Computed values

compound & symmetry & functional & remark & highest phonon wavenumber at q = 0 (without LO–TO splitting) [cm^-1] \\
\hline
LiSe2 & P21/c & r2SCAN & without LO-TO splitting & 355 \\